Calculations on HfCp2Cl2 adsorbed on Ru(0001), with a full layer of H in fcc hollows (undissociated, 0.99 molecules/nm²) with r2SCAN+rVV10 yield a Q$_{Bader}$(adsorbate), net of -0.02 e and a ΔΦ$_{ads}$ of 0.06 eV. Calculations on a Si dangling bond (backed by three N) near the interface of Si3N4 on the polar faces of GaN (1.0 Å into the amorphous Si3N4 from interface 2, the N face, (000-1), of GaN against Si3N4, total charge +1, reaction: Si-H + H on an anion → bare Si + H2) with HSE06 (remark: one path at one site in one model; the bonds that change differ from those named; not checked against measurements) yield an energy of the initial structure minus the summed energies of a lone neutral dangling bond, a gas-phase H$_2$ molecule and a hole at the GaN VB maximum of -4.38 eV, an activated-complex energy relative to an isolated uncharged dangling bond, H$_2$ in vacuum and a hole at the GaN valence-band top of -2.48 eV and a relative energy of the final state (zero = isolated neutral dangling bond + H$_2$ gas + hole at E$_V$ of GaN) of -2.85 eV. With r2SCAN + defect scattering theory, we obtain for off-center F_W in W (#229) (remark: spin-orbit coupling would change it) a residual resistivity increase per at.% of defects, dilute limit of 16.8 μΩ cm per at.%. With scalar-relativistic r2SCAN, we obtain for an isolated pair of neutral W and Hg atoms (lowest electronic state found) a HOMO level at 1.6 Å separation of -4.12 eV, a HOMO level at 1.8 Å separation of -3.97 eV, a HOMO level at 2 Å separation of -3.76 eV, a HOMO level at 2.2 Å separation of -4.02 eV, a HOMO level at 2.4 Å separation of -4.18 eV and a HOMO level at 2.6 Å separation of -4.27 eV. With rev-vdW-DF2, we obtain for CH3C adsorbed on Si-terminated hexagonal MoSi2(10-11) an adsorbate net charge from Bader charge analysis of -1.68 e, a ΔΦ$_{ads}$ at an area of 1.07 nm² per adsorbate of -0.25 eV and a maximum harmonic vibrational wavenumber of the adsorbate of 3002 cm^-1. With RPBE//r2SCAN+rVV10, we obtain for the reaction 1/2 H2(g) → H(surface) on Pd(111) slab, initially bare, with H surface coverage of 15.3 atoms per square nanometre (0.79 nm² supercell) (remark: r2SCAN+rVV10 missed its lab check; its electronic state is in doubt; r2SCAN+rVV10's magnetism here may be an artefact) an average reaction energy from zero to this coverage of -0.30 eV and a mean reaction energy between 11.5 nm⁻² and this coverage of -0.23 eV. With optB88-vdW//rev-vdW-DF2, we obtain for the step HI* + O* → OH* + I* on the (321) facet of Mo (remark: the same calculation in rev-vdW-DF2 missed its lab check) a barrier height from the separately adsorbed reactants of 0.03 eV. Calculations on the gas-phase reaction SnF4 + H2S → SnF3(SH) + HF with transition-state theory on ωB97M-V//PBE0-D3(BJ) (remark: not checked against measurements; the barrier from the reactants' complex may be much higher) yield a log10 of the pseudo-first-order rate coefficient (s⁻¹) at 200 °C under 100 Pa of the co-reactant of 1.5, a log10 of the pseudo-first-order rate coefficient (s⁻¹) at 300 °C under 100 Pa of the co-reactant of 1.7 and a log10 of the pseudo-first-order rate coefficient (s⁻¹) at 400 °C under 100 Pa of the co-reactant of 1.9. With r2SCAN+rVV10//rev-vdW-DF2, we obtain for the dissociation step *CH$_2$CCH → *CH$_2$C + *CH on the (0001) facet of Co (remark: not checked against measurements) a ΔE of reaction with adsorbates at infinite separation of 0.77 eV. With scalar-relativistic MP2, we obtain for an isolated Co⁰–Ni⁰ atom pair (lowest-energy electronic solution found, vs. two non-interacting atoms) (remark: not checked against measurements; less sure, as one determinant describes the pair poorly) an interaction potential at an internuclear distance of 1 Å of 68.36 eV and an interaction potential at an internuclear distance of 1.6 Å of 0.756 eV. With HISS, we obtain for one F atom replacing one O atom in amorphous In-Ga-Zn oxide (In:Ga:Zn atomic ratio 2:2:1) (3-fold O site, pre-defect distances 1.83/1.99 Å to Ga and 2.14 Å to In) (remark: a learned potential made the glass; not checked against measurements; one site in one model) a (-/+) transition level below the conduction band of -0.57 eV. Calculations on an O atom (bonded to 1 In, 1 Ga and 2 Zn at 1.86 to 2.26 Å) in a-InGaZnO$_4$ model prepared by cooling at 270 K/ps (quenched sample no. 8, free of defects) with r2SCAN (remark: such values missed their lab check; a learned potential made the glass) yield a ¹⁷O C_Q of 1.81 MHz and an electric field gradient asymmetry parameter of 0.49.